{"compound": "organosilicate glass (SiCOH) with one methyl group to each Si (modelled as Si22C22O33H66)", "system": "reaction Si-CH3 + H2O → Si-OH + CH4 of one molecule with one Si-CH3 bond, at one 1.84 Å bond picked for a low transition state, with the attacked Si bonded to 3 O and 1 C, and the leaving C to 3 H and 1 Si at angles of 111°, 111° and 112° to the bond", "method": "rev-vdW-DF2 on r2SCAN+rVV10 geometries", "remark": "not checked against measurements; the glass is a bond-switching model", "E(pre-reaction complex) − E(empty glass) − E(free molecule) [eV]": -0.37}
{"compound": "clean RuAl(110) surface", "system": "O atom (in Cl3OW; bonded to W, and to Al of the surface) of reacted WOCl4 (split into Cl3OW (on Al and Ru) and Cl (on Al and Ru)), at a coverage of 1.00/nm²", "method": "PBEsol ΔSCF on r2SCAN+rVV10 geometries", "remark": "not checked against measurements; other products may be lower", "O 1s BE shift (after adding the work function of the surface without adsorbates, reference: O attached to W in WOCl4 vapor) [eV]": -3.61}
{"compound": "OH-terminated amorphous InGaZnO4 (6.9 OH nm⁻²)", "system": "surface Zn atom (bonded to 4 O, and to O of the adsorbate; 2.5 Å below the adsorbate-free surface's top heavy atom) beside reacted CO2 (turned into CHO3 (with OH from the slab, on In and Zn)), at a coverage of 0.86/nm²", "method": "r2SCAN ΔSCF on r2SCAN+rVV10 geometries", "remark": "its lab check passed, but had no case like this; one small patch, and a learned potential made the glass; the surface is metastable, as it has a lower form; other products may be lower", "Zn 2p3/2 core-level shift with respect to the substrate line [eV]": 0.16, "Zn 2p3/2 core-level shift excluding final-state screening, relative to the same line of the substrate [eV]": -0.17, "final-state contribution to the Zn 2p3/2 core-level shift relative to the substrate peak [eV]": 0.33}
{"compound": "[Sn(H2PO4)(H2O)4]⁺(aq)", "system": "roughly square pyramidal, singlet, ligand bound by 1 phosphoryl O, protonated at phosphoryl O ×2; ligand, in any protonation state: phosphate", "method": "B3LYP-D4/C-PCM with no outer waters", "highest harmonic frequency [cm^-1]": 3823}
{"compound": "cubic indium sesquioxide", "system": "H-F pair (H_i–F_i), minimum-energy configuration at every charge state", "method": "HSEsol", "remark": "not checked against measurements", "(+/0) CTL above the VBM [eV]": 0.27, "pressure dependence of the (+1/0) level above EV, d(ET − EV)/dP [meV/GPa]": -4, "pressure coefficient of EC − ε(+1/0) [meV/GPa]": 39}
{"compound": "aqueous cleavage of the Si-N bond of Si(OH)-NH at a corner of the cage Si4(NH)6, whose other corners bear H (a cluster model of silicon nitride) by acid hydrolysis with H3O⁺", "system": "explicit solvation by 3 further H2O, 1 mol dm⁻³ etchant, by an associative mechanism", "method": "ωB97M-V/C-PCM//B3LYP-D4", "remark": "this method missed its lab check; the change with temperature is unreliable; ωB97M-V's Si-N barriers are far below those from measured etch rates", "lg(k/s⁻¹) per bond from Eyring theory at 80 °C and c(etchant) = 1 mol/L": 9.1, "lg(k/s⁻¹) per bond from Eyring theory at 160 °C and c(etchant) = 1 mol/L": 9.4}
{"compound": "electron-attachment-induced cleavage of vapor-phase SbH2(SH) into neutral SbH(SH) and the atomic hydrogen anion", "method": "CCSD(T)//ωB97X-D3(BJ)", "remark": "not checked against measurements", "reaction threshold energy from thermochemistry at 0 K [eV]": 1.94}
{"compound": "reaction cyclo[CH(Si)CHCHCHCH]* → (Cp)* + Si* on Ni/Si-terminated NiSi(111)", "method": "harmonic transition-state theory on rev-vdW-DF2", "remark": "this method missed its lab check on barriers", "log10 of the forward rate coefficient in s⁻¹ at 200 °C": 10.1, "log10 of the forward rate coefficient in s⁻¹ at 300 °C": 10.8, "log10 of the forward rate coefficient in s⁻¹ at 400 °C": 11.3, "log10 of the reverse reaction rate per site in s⁻¹ at unit coverages and 300 °C": 5.6}
{"compound": "aqueous cleavage of the Si-Si bond of SiF-Si under the dimer of a nine-atom cage cut from Si(100) and capped with H (a cluster model of silicon) by F⁻", "system": "explicit solvation by 3 further H2O, 1 mol dm⁻³ etchant, by an associative mechanism", "method": "ωB97M-V/SMD//B3LYP-D4", "remark": "this method missed its lab check; rough, as its top isn't a saddle", "gas-phase electronic component of the free-energy barrier at 25 °C [kJ/mol]": -92.5, "continuum solvation term of the activation Gibbs energy ΔG‡ at 25 °C [kJ/mol]": 92.7, "ZPE correction to the activation free energy at 25 °C [kJ/mol]": 4.2, "thermal enthalpy contribution to the Gibbs free energy of activation at 25 °C [kJ/mol]": -0.2, "activation entropy term −TΔS‡ at 25 °C [kJ/mol]": 58.4}
{"compound": "baddeleyite (zirconium oxide)", "system": "W interstitial defect (W_i), chemical potentials referenced to the elemental phases", "method": "rev-vdW-DF2 with HSE06 band edges", "remark": "a lower state may be missing; not checked against measurements", "formation energy for EF in the middle of the band gap [eV]": 3.71, "ground-state defect charge for EF − EV = Eg/2 [e]": 3}
{"compound": "dissociative (e,2e) ionization of gas-phase GaH3(AsH3) to AsH3⁺ and neutral GaH3", "method": "B2GP-PLYP-D3(BJ)//ωB97X-D3(BJ)", "remark": "not checked against measurements", "reaction threshold energy from thermochemistry at 0 K [eV]": 10.07}
{"compound": "Ag in place of one Co atom 3.0 Å below the Co/Si-terminated CoSi(100) surface", "method": "r2SCAN+rVV10 on rescaled rev-vdW-DF2 geometries", "remark": "the same calculation in rev-vdW-DF2 missed its lab check on pure metals; the slab may have a lower magnetic state", "segregation energy E_seg with respect to the same type of site at a depth of 4.3 Å (negative if this site is favoured) [eV]": -0.32}
{"compound": "ZrCl4 + chlorinated monoclinic HfO2(-111) system with 2.3 terminal and 6.9 bridging Cl per nm²", "system": "adsorbed without dissociation, 0.76/nm²", "method": "r2SCAN+rVV10", "deformation energy of the substrate [eV]": 0.06, "molecular deformation energy on adsorption [eV]": 0.25, "interaction energy between the deformed adsorbate and the deformed surface [eV]": -0.88, "E_ads,nl (nonlocal dispersion part of the adsorption energy) [eV]": -0.35, "change in zero-point energy upon adsorption [eV]": 0.01, "highest harmonic vibrational frequency of the adsorbate [cm^-1]": 403}
{"compound": "β-Si3N4(0001) surface terminated with 6.0 OH and 6.0 NH per nm²", "system": "band of the Si-O stretch of OH bonded to Si (mixed with the antisymmetric Si-N stretch of NH bonded to two Si; motion of the slab's own bonds; 15 modes per cell), A_cell = 1.5 nm²", "method": "r2SCAN+rVV10", "remark": "such values missed their lab check in r2SCAN+rVV10", "intensity-weighted ⟨ν̃_harm⟩ [cm^-1]": 930, "harmonic band position after H → D exchange [cm^-1]": 826}
{"compound": "H substituting for O in a TaC(001)/monoclinic HfO2(001)/TaC(001) stack", "system": "1.9 Å from the outermost electrode layer at interface 1, site with 2 Hf + 1 Ta nearest neighbours, areal density 7.5×10¹³ cm⁻²", "method": "DFT-HSE06", "remark": "one site in one model; includes another atom's leaving its site", "number of electrons the electrode gains from the defect, from Bader analysis": 0.46, "atoms-in-molecules (AIM) net charge on the hydrogen atom [e]": -0.61}
{"compound": "silicon dangling bond with two O back-bonds and one Si back-bond near the SiO2/Si(001) interface (model no. 2)", "system": "0.9 Å into the amorphous SiO2 from interface 1, total charge -1, reaction: Si-H + H in a bond of the channel → bare Si + H2", "method": "DFT-HSE06", "remark": "one path at one site in one model; the bonds that change differ from those named; an end point may not be fully relaxed; the path dips below its end; this method missed its lab check", "energy of the final state relative to the neutral dangling bond alone, H2 in the gas and an electron at the conduction edge of Si [eV]": 0.92}
{"compound": "180° ferroelectric domain wall lying in the (10-10) plane of wurtzite BN", "system": "IDB* zigzag inversion domain boundary, +4% biaxial strain perpendicular to the c axis", "method": "r2SCAN+rVV10", "remark": "not checked against measurements", "domain wall energy density [mJ/m²]": 697.3, "DW migration barrier (whole wall, one step) [mJ/m²]": 1561.4, "field for barrierless sideways motion of the domain wall as a whole at T = 0 K [MV/cm]": 66, "polarization jump across the domain wall [μC/cm²]": 403.4}
{"compound": "one H atom on free-standing graphene with a six-atom hole (one ring)", "method": "r2SCAN+rVV10", "remark": "not checked against measurements; roughly relaxed, and needn't be a minimum or a saddle", "energy relative to the free atom (held at the neck of the widest channel) [eV]": -0.19}
{"compound": "Σ57 (558)[1-10] symmetric tilt grain boundary in bcc Mo", "method": "PBEsol + Landauer transport", "remark": "the same calculation in r2SCAN missed its lab check", "specific resistance (resistance × area) [fΩ m²]": 0.672, "average reflection probability R [%]": 45.5, "areal Landauer conductance [×10¹⁵ S/m²]": 0.6768}
{"compound": "gas-phase dissociative ionization e⁻ + Zr(NH2)(NMe2)2 → Zr(NMe2)2 + NH2⁺ + 2 e⁻", "method": "PBE0-D3(BJ)//ωB97X-D3(BJ)", "remark": "not checked against measurements; a ground state's spin is unsure", "reaction threshold energy from thermochemistry at 0 K [eV]": 15.47}
{"compound": "a 2-atom Ru cluster on bare IrO2(110)", "system": "lowest form found, unreacted with the surface", "method": "DFT-PBEsol", "remark": "the same calculation in r2SCAN+rVV10 missed its lab check; the thin slab distorts", "energy per metal atom referenced to the bulk phase of the metal [eV]": 2.06, "per-atom atomisation energy of the adsorbed cluster into gas-phase atoms, leaving the clean slab [eV]": 5.71}
{"compound": "a vacancy of Ti in free-standing monolayer TiS3", "method": "r2SCAN+rVV10", "remark": "the same atoms are lower as another defect; such values missed their lab check", "(0/-) CTL above the VBM [eV]": 0.57, "(0/-) CTL below the CBM [eV]": -0.05, "CTL (0/-1) w.r.t. vacuum [eV]": -5.02}
{"compound": "CH3CCH on the mixed hafnium/nitrogen-terminated HfN (100) surface", "method": "r2SCAN+rVV10//rev-vdW-DF2", "remark": "the same calculation in rev-vdW-DF2 missed its lab check on binding energies; the program warned about an electronic state", "Gibbs adsorption energy within the harmonic approximation at 200 °C and 10 Pa [eV]": -0.88, "Gibbs adsorption energy within the harmonic approximation at 300 °C and 10 Pa [eV]": -0.63, "Gibbs adsorption energy within the harmonic approximation at 400 °C and 10 Pa [eV]": -0.38}
{"compound": "hydroxylated β-Ga2O3(010), with 5.8 terminal OH and 5.8 bridging OH per nm², after replacing 0.7 OH per nm² by Cl", "system": "1.37 nm² cell", "method": "r2SCAN+rVV10", "E_VBM − E_vac for the upper half of the slab [eV]": -7.24, "E_CBM − E_vac for the slab's top half [eV]": -3.76}
{"compound": "gas-phase reaction WOCl2 → WOCl + Cl", "method": "a collision-limit estimate on r2SCAN-D4//PBE0-D3(BJ) with Lindemann falloff", "remark": "not checked against measurements; a ground state's spin is unsure", "log k upper limit (base 10, k in s⁻¹) at 300 °C and 100 Pa N2": -27.8}
{"compound": "antipolar orthorhombic (Pbca) ZrO2 with Y on 6.25% of the cation sites and compensating vacancies on 1.56% of the O sites, with the dopants filling adjacent cation planes in turn, normal to the polar phase's b axis", "system": "stress-free, Zr30Y2O63 cell", "method": "DFT-r2SCAN", "smallest pseudocubic lattice constant [Å]": 5.063, "intermediate axis length of the pseudocubic unit cell [Å]": 5.125, "length of the longest pseudocubic cell edge [Å]": 5.282}
{"compound": "GaN (wurtzite), Dy content 16.7% of cation sites", "system": "σ = 0, single SQS configuration, Ga40Dy8N48", "method": "DFT (LDA)", "remark": "not checked against measurements", "a-axis length [Å]": 3.256, "c-axis lattice parameter [Å]": 5.210}
{"compound": "TaN (30-32) twin boundary (WC type)", "method": "PBEsol + Landauer transport", "remark": "the same calculation in r2SCAN missed its lab check on pure metals' clean boundaries; a lower structure may exist; sensitive to the cell, as the crystal has few channels; its magnetic state is unsure", "specific resistance (resistance × area) [fΩ m²]": 93.9, "average reflection probability R [%]": 80.0, "areal Landauer conductance [×10¹⁵ S/m²]": 0.008519}
{"compound": "clean MgO(100) surface", "system": "reaction Mg* + 2 Hacac(g) → Mg vacancy holding 2 H + Mg(acac)2(g) at a top Mg atom (originally bonded to 5 O), A = 1.41 nm² per surface cell", "method": "ωB97M-V//r2SCAN+rVV10", "remark": "r2SCAN+rVV10 missed its lab check on which materials etch", "overall reaction energy per atom removed [eV]": -0.14}
{"compound": "a 6-atom Ir cluster on Ir(111)", "system": "lowest form found, unreacted with the surface", "method": "RPBE", "remark": "the same calculation in r2SCAN+rVV10 missed its lab check; a larger cell may hold a lower, longer shape", "fragmentation energy into adsorbed clusters of 4 and 2 atoms [eV]": 2.20}
{"compound": "(110)-oriented silicon terminated with one hydrogen per topmost surface atom", "system": "reaction Si-H* + BuSH → Si-SBu* + H2 (BuSH = butanethiol), 1.25 nm² slab cell, gas phase at 10 Pa", "method": "transition-state theory on rev-vdW-DF2//r2SCAN+rVV10", "remark": "this method missed its lab check on sticking probabilities; with estimated vibrations", "log10 of the net turnover frequency in s⁻¹ at 150 °C, neglecting competing reactions": -16.0, "log10 of the net turnover frequency in s⁻¹ at 250 °C, neglecting competing reactions": -13.0, "log10 of the net turnover frequency in s⁻¹ at 350 °C, neglecting competing reactions": -11.0, "log10 of the net turnover frequency in s⁻¹ at 450 °C, neglecting competing reactions": -9.5}
{"compound": "AlN (wurtzite), Lu content 16.7% of cation sites", "system": "(0001) growth plane, -1% biaxial strain, disorder represented by a single quasi-random Al40Lu8N48 supercell", "method": "DFT-r2SCAN", "remark": "the same calculation in r2SCAN+rVV10 missed its lab check", "electronic dielectric constant in the basal plane": 4.60, "optical dielectric constant along the c-axis": 4.79}